First-principles data

compound	space group	system	theory	remark	result
bixbyite In2O3	-	Br substitutional on O, overall spin moment 1 μB when the defect charge is +2, 0 μB when it is +1	HISS	the host itself traps this carrier about as well; this method missed its lab check	(+2/+1) double donor level above the valence band 0.79 eV; (+2/+1) double donor level below the conduction band 2.76 eV
h-BN	P63/mmc	B on N's site next to O on N's site, at the measured lattice, charge 0, spin 1/2, about C1 symmetry, nucleus: N with 3 B at 1.44 to 1.45 Å, 3.25 Å from the atom with the most spin	HSE	-	isotropic part of the nitrogen-14 hyperfine tensor 3.37 MHz; dipolar hyperfine coupling T of ¹⁴N (A∥ = A_iso + 2T) 0.84 MHz; e²Qq/h (¹⁴N) -0.11 MHz; η 0.15; spin-up minus spin-down electron count in the atom's Voronoi cell 0.017 electrons; s-projected spin magnetization within the atom's PAW sphere 0.001 electrons
single P atom adsorbed on monolayer 1T-SnS2	-	-	transition-state theory on PBEsol with r2SCAN+rVV10's prefactor	the same calculation in r2SCAN+rVV10 missed its lab check on barriers	adatom hop rate per path along the easy diffusion direction at 25 °C 7100 s⁻¹; adatom hop rate per path along the easy diffusion direction at 100 °C 490000 s⁻¹; adatom hop rate per path along the easy diffusion direction at 250 °C 6.2e+07 s⁻¹; adatom hop rate per path along the easy diffusion direction at 400 °C 9.1e+08 s⁻¹
Al2O3 (amorphous) contacted on both sides by TaN(001)	-	Al atom (bonded to 5 O at 1.76 to 2.12 Å; 5.0 Å into the amorphous Al2O3 from the electrode's outer plane) in a stack	PBEsol ΔSCF on r2SCAN geometries	atoms' shifts narrowly missed their lab check; one small model of the interface; the stack has a lower, rebuilt form; the oxide's binding energies are probably too high	Al 2p BE (vs. E_F, calibrated to one measured line) 76.26 eV
α-cristobalite SiO2(101) slab with 4.9 single Si–OH groups per square nanometer of surface	-	reaction O-Al(iBu)2* → O-AlH(iBu)* + Me2C=CH2 (β-hydride elimination; following O-H* + Al(iBu)3 → O-Al(iBu)2* + isobutane; the grafted Al is bonded to one O and one OH of the surface), lateral cell size 1.63 nm²	r2SCAN+rVV10	-	post-reaction HOMO level of the slab relative to E_vac (any gaseous by-product removed) -6.86 eV; slab LUMO energy relative to vacuum after the reaction step (any gaseous product removed) -1.57 eV; change in outward dipole moment per cell from the pre-reaction to the post-reaction surface (any gaseous product removed) 0.19 e Å
Ge(110):Cl	-	neutral Te atom on Ge's site, lateral cell area of 1.36 nm²	r2SCAN+rVV10	includes the strain of a crowded layer	average tellurium–host bond length in the first atomic layer of the surface 2.73 angstrom; mean Te–host bond distance with Te in the 3rd atomic layer 2.70 angstrom; mean length of the Te atom's bonds to the host in the fourth atomic layer 2.75 angstrom; d_avg of the Te–host bonds with Te in atomic layer 6 2.75 angstrom; mean Te–host bond length at a top-layer site stripped of its Cl 2.66 angstrom
gas-phase proton-transfer reaction AlH(CH3)2 + H2O2 → AlH(CH3)(OOH) + CH4	-	-	r2SCAN-D4//ωB97X-D3(BJ)	-	molar reaction enthalpy Δ_rH at T = 298 K -164.3 kJ mol⁻¹
Mn segregated to the (21-31) twin boundary of hcp Ru	-	Ru substitutional site, 1.7 Å off the boundary plane, 1 solute/0.93 nm²	r²SCAN	this method missed its lab check	solute binding energy relative to a substitutional site in bulk Ru, negative if bound -0.23 eV
gaseous SiMe3(dmp)	-	name: (3-dimethylaminopropyl)trimethylsilane	G0W0@ωB97X-D3(BJ)//ωB97X-D3(BJ)	-	electron binding energy of occupied level 1, numbered downward from the highest with degenerate levels taken together 8.5 eV; electron binding energy of occupied level 2, numbered downward from the highest with degenerate levels taken together 10.1 eV; electron binding energy of occupied level 3, numbered downward from the highest with degenerate levels taken together 10.7 eV; electron binding energy of occupied level 4, numbered downward from the highest with degenerate levels taken together 11.9 eV; electron binding energy of occupied level 5, numbered downward from the highest with degenerate levels taken together 12.1 eV; electron binding energy of occupied level 6, numbered downward from the highest with degenerate levels taken together 12.8 eV
O diffusion along the coincidence interface of Cu(111) with N-terminated wurtzite AlN(000-1)	-	domain-matched at 13:9 surface unit cells, 13.9° twist, AlN carrying strains of -2.2% and -2.2%	r²SCAN	this method missed its lab check; an idealized interface; some host atoms leave their sites in the lowest form; the cell's two interfaces act on each other across the thin layer	O_i migration barrier, [-101] direction 0.41 eV; O_i migration barrier, [1-21] direction 0.41 eV
AlP (F-43m) with 6.25% of the Al atoms replaced by Be (1.5×10²¹ cm⁻³)	-	periodically repeated neutral dopants, lattice constants fixed at the undoped r2SCAN values	r²SCAN	the same calculation in HSE06 missed its lab check	Δm*_opt/m*_opt due to SOC (undoped host, rigid bands, same p) 3 %
amorphous mixed oxide of indium, gallium and zinc in the atomic proportions 1:4:1	-	O atom (neighbours Ga at 1.84 Å (which has 4 O), Ga at 1.87 Å (4 O), Ga at 1.88 Å (4 O); 2.55 Å from the defect) at an O vacancy (charge 0; the missing O was bonded to 3 Ga; nearest metals Ga at 1.4 Å, Ga at 1.7 Å, Ga at 2.4 Å, Ga at 3.5 Å and In at 3.6 Å), broadening width 1 eV, energies corrected to reproduce the experimental peak in ZnO	LAK with a full core hole on r2SCAN geometries	such values missed their lab check; a learned potential made the glass	O K-edge XANES onset energy at σ = 0.25 Mb 533.19 eV; intensity-weighted mean energy of the O K-edge absorption (528–548 eV) 538.75 eV; photon energy at the only peak of the oxygen K-edge X-ray absorption spectrum 535.3 eV
oxygen vacancy with an added sulfur atom near the interface of Al2O3 deposited on GaN(0001)	-	depth 0.8 Å in a-Al2O3 from interface 1 with the Ga face (0001) of GaN	r²SCAN	one site in one model; a lower structure may be missing; not checked against measurements	passivation reaction energy (negative if exothermic) exchanging atoms with orthorhombic S8 (Fermi level at mid-gap of GaN) -1.20 eV; passivation reaction energy (negative if exothermic) from H2S, releasing H2 (Fermi level at mid-gap of GaN) -0.92 eV
indium gallium oxide (amorphous, 1 In per 5 Ga)	-	O atom (bonded to 1 In and 2 Ga; 2.31 Å from the defect) at an O vacancy holding two H (charge 0; as two H on metals; the missing O was bonded to 1 In and 2 Ga; nearest metals Ga at 2.0 Å, In at 2.0 Å, Ga at 2.4 Å, Ga at 3.0 Å and Ga at 3.2 Å)	r²SCAN	not checked against measurements; a learned potential made the glass; with the core hole its sign may differ	initial-state ΔBE(O 1s) vs. the O mean in the defect-free film 0.46 eV; initial-state O 1s core-level binding energy shift relative to the same atom in the defect-free structure 0.47 eV
rutile TiO2	-	Au substitutional on Ti, overall spin moment 0 μB when the defect charge is -1, 1 μB when it is -2	HSE	depends on the cell's size; the host also self-traps holes; a lower state was found; such values missed their lab check	photoluminescence linewidth at 0 K for recombination of a valence-band hole with the defect in charge state -2 0.58 eV
(CH3)2NNH2 on EtCp-precovered Ir(111) (1.9 EtCp/nm²)	-	lateral cell area: 1.61 nm²	RPBE//rev-vdW-DF2	the same calculation in rev-vdW-DF2 missed its lab check on clean surfaces; the clean surface's cell may differ in width	change in adsorbate binding energy from the clean surface (positive = weakened, negative = strengthened) 0.42 eV